Calculated properties

[DFT-HSE06] zinc oxide ZnO, substitutional As on the Zn site, charge +3: minimum principal value of the onsite force-constant tensor Φii of the arsenic atom = 45.1 eV/Å², on-site force constant of As along the intermediate principal axis = 47.7 eV/Å², largest eigenvalue of the on-site force-constant matrix of As = 47.7 eV/Å²